First-principles data

| Compound | Case | Method | Remark | Result |
|---|---|---|---|---|
| pristine Ir(111) | ordered monolayer of the carboxylic acid C12H24O3 (R-COOH → RCOO* + ½ H2, R = 11-hydroxyundecyl), 1-molecule cell, 5.24 molecules/nm² | rev-vdW-DF2 | this kind of calculation missed its lab check | adlayer thickness from the outermost atom of the uncoated surface to that of the adsorbates, disregarding hydrogen 15.9 Å |
| an extra Ir atom in amorphous GeSe2 | charge 0, mean over cells' lowest sites | r2SCAN | not checked against measurements; a learned potential made the glass; the guest binds to a flaw of the glass in some cells | insertion energy relative to bulk Ir -0.51 eV; solution energy referenced to the isolated Ir atom -7.61 eV |
| clean Cu2O(111) slab | band of the Cu-O stretch of O bonded to three Cu and Hf (mixed with the symmetric Hf-O stretch of O bonded to three Cu and Hf; the higher in wavenumber of 2 such; one mode per cell) at the reacting site after the step HfCl4 → HfCl3* + Cl*, lateral cell size 1.2 nm² | r2SCAN+rVV10 | such values missed their lab check in r2SCAN+rVV10; another termination may be more stable; the product may have lower forms | harmonic vibrational frequency 732 cm⁻¹ |
| wurtzite Zn0.67Mg0.33O:Hf with 4.17% cation-site substitution and 4.17% of cation sites vacant for charge compensation | no applied stress, one quasirandom Zn28Mg16Hf2O48 supercell, single-domain homogeneous reversal by way of the h-BN-type structure | r2SCAN | not checked against measurements | ferroelectric switching barrier 22.4 meV per formula unit; relative energy of the reversed state (initial state = 0, dopants not redistributed) -2.6 meV per formula unit; spontaneous polarization Ps (half the switched charge along c) 65.9 μC/cm2 |
| reaction Ru(cymene)(chd)* → Ru(cyclo[CH2CHCHCHCHCH])(cymene)* + H* on Ru(10-15) precovered with 5.9 CO per nm² | 1.69 nm² cell, chd: 1,3-cyclohexadiene, cymene: p-cymene | harmonic transition-state theory on r2SCAN+rVV10//rev-vdW-DF2 | the same calculation in rev-vdW-DF2 missed its lab check on clean surfaces' barriers; an adsorbate's ring lies on the surface, and has nearly left its metal; the barrier may be too high, as the path starts above the reactants' lowest state; may be too fast, as any rise to the separated fragments isn't counted | lg(k_fwd/s⁻¹) at 200 °C 10.1; lg(k_fwd/s⁻¹) at 300 °C 10.6; lg(k_fwd/s⁻¹) at 400 °C 11.0 |
| clean (110) surface of GaAs | reaction As(CH3)3(g) → As(CH3)2* + CH3* (dissociative adsorption; As(CH3)2 goes to the As atom and CH3 to the Ga atom) at two bonded surface atoms (bare Ga and bare As), 1.35 nm² slab cell | transition-state theory on RPBE//r2SCAN+rVV10 | r2SCAN+rVV10 missed its lab check on barriers; a higher saddle may lie on the way; a lower path may exist | common logarithm of the barrier-crossing frequency per free site, in s⁻¹, from the gas at 1 Torr and 400 °C -15.5; common logarithm of the barrier-crossing frequency per free site, in s⁻¹, from the gas at 1 Torr and 550 °C -12.4; common logarithm of the barrier-crossing frequency per free site, in s⁻¹, from the gas at 1 Torr and 700 °C -10.2 |
| gaseous HfCl2(NEt2) | name: dichloro(diethylamido)hafnium | G0W0@ωB97X-D3(BJ)//ωB97X-D3(BJ) | not checked against measurements | EB of occupied level 1 (numbered from the HOMO, degenerate levels grouped) 7.0 eV; EB of occupied level 2 (numbered from the HOMO, degenerate levels grouped) 9.1 eV; EB of occupied level 3 (numbered from the HOMO, degenerate levels grouped) 11.3 eV; EB of occupied level 4 (numbered from the HOMO, degenerate levels grouped) 11.6 eV; EB of occupied level 5 (numbered from the HOMO, degenerate levels grouped) 11.8 eV; EB of occupied level 6 (numbered from the HOMO, degenerate levels grouped) 12.1 eV |
| alpha-cristobalite SiO2 (101) surface carrying 4.9 × 10¹⁴ single silanols/cm² | band of the Si-O stretch of O bonded to Hf and Si (mixed with the umbrella of SiH3 bonded to O; antisymmetric Hf-O stretch of O bonded to Hf and Si; the lower in wavenumber of 2 such; one mode per cell) at the reacting site after the step Hf-O-H* + SiH3(NiPr2) → Hf-O-SiH3* + HNiPr2 (earlier: HfCl4 binds at O-H and loses Cl as HCl, then H2O replaces the grafted group's Cl with OH, releasing HCl (three times)), lateral cell size 1.6 nm² | PBEsol | not checked against measurements; the product may have lower forms; rough, from few k-points | absolute IR intensity A per cell (E ∥ surface, both directions summed) 16 km/mol |
| ZnO in the flat-layer P6_3/mmc-type hexagonal structure (planarity imposed), 8.33% of cation sites occupied by Mn | fully relaxed Zn44Mn4O48 supercell, one special quasi-random structure | PBEsol | the same calculation in HSE06 missed its lab check; a structure has almost no gap, so the k-mesh may be too coarse | theoretical energy gap (counting any defect levels) 0.00 eV |
| substitutional N at the O site near the interface between SiO2 and the polar faces of 4H-SiC | 0.9 Å into the amorphous SiO2 from interface 1, the Si face, (0001), of 4H-SiC against SiO2, at a site bonded to 2 Si, Fermi level at the VBM of 4H-SiC, against N2 molecules and O2 molecules | r2SCAN | one site in one model; its rebonding leaves an atom further out short of a bond; not checked against measurements | E_f (q = +1) 5.80 eV |
| bare Mo(110) surface | band of the antisymmetric C-H stretch of CH3 bonded to Si (2 modes per cell) at the reacting site before the step F* + SiMe3* → SiMe3F (earlier: SiMe3F dissociates at its bond to F), lateral cell size 1.1 nm² | PBEsol | - | mean length of the bonds involved in the stretch 1.103 Å |
| a single Mn adatom on Zn(0001) | - | PBEsol | the same calculation in r2SCAN+rVV10 missed its lab check on metal adatoms; functionals disagree on its spin | adatom adsorption energy, E_ads = E(slab+atom) − E(slab) − E(atom) -1.715 eV |
| W_Sn-doped Zn2SnO4 (P4122) at 6.25% Sn-site occupancy, 7.7×10²⁰ cm⁻³ | periodically repeated neutral dopants, lattice constants fixed at the undoped r2SCAN values, no SOC | TASK on r2SCAN geometries | not checked against measurements; dopant states pin the Fermi level, so the carrier count is an estimate | doping-induced shift of the lowest sublevel of the split conduction band edge (majority spin) -0.019 eV; share of spectral weight held by the lowest level resulting from the splitting of the majority-spin CBM 28 %; 2nd-lowest majority-spin CBM sublevel shift (doped minus undoped) 0.054 eV; spectral weight of the second-lowest level into which the conduction band edge splits, majority spin 70 % |
| In-Ga-Zn oxide (amorphous, 3:1:1 metal atomic ratio) | O atom (bonded to 3 In and 1 Zn at 1.90 to 2.35 Å), pristine structure from quench run 7 | r2SCAN with semicore states | such values missed their lab check; a learned potential made the glass; the sign means little, as η is near 1 | oxygen-17 quadrupolar coupling C_Q 3.14 MHz |
| the product complex of the gas-phase silylation TaBr5 + Si2Cl6 → Ta(SiCl3)Br4 + SiBrCl3 | singlet | r2SCAN-D4//ωB97X-D3(BJ) | not checked against measurements | relative enthalpy at 298 K (vs. separated reactants) 26.7 kJ/mol |
| 4H-SiC | Mg_Si-Cl_C pair, 4H polytype, charge 0, spin 1/2, on the hexagonal site of C and the quasi-cubic site of Si, about C1 symmetry, nucleus: Mg with 3 C at 2.02 to 2.03 Å and 1 Cl at 2.32 Å, part of the defect, 3.87 Å from the atom with the most spin | DD-PBE0 on HSE06 geometries | the isotropic part lacks core polarization | ²⁵Mg isotropic hyperfine coupling constant 0.04 MHz; axial component b of the ²⁵Mg hyperfine tensor (A∥ = A_iso + 2b) -0.07 MHz |